Simulation summary

formula	space group	theory	electron density-of-states effective mass [m_0]	300 K effective density of conduction-band states N_C [cm^-3]	E(next same-spin CB) − E(lowest CB) [eV]	hole effective mass [m_0]	m*_DOS,h [m_0]	valence band effective density of states N_v at 300 K [cm^-3]
Y2CoPdO6	P21/c	r2SCAN+U	6.1	3.8e+20	0.00	2.8	3.1	1.4e+20